Computed values

Calculations on P-site S at a perfect (undissociated) screw dislocation in indium phosphide (F-43m, cubic) (Burgers vector 1/2⟨110⟩, line along ⟨110⟩, core structure: glide set, reconstructed with a double period, one defect per 16.7 Å of line) with r2SCAN yield a nearest-neighbor distance of S at the dislocation core, charge state +1 of 2.51 Å, a Löwdin charge on S at the dislocation core in charge state +1 of -0.33 e, a lowest-energy site to core center distance (q = +1) of 0.4 Å and an excess Voronoi volume of its most stable site in the clean dislocation core, for charge state +1 of -3.9 %.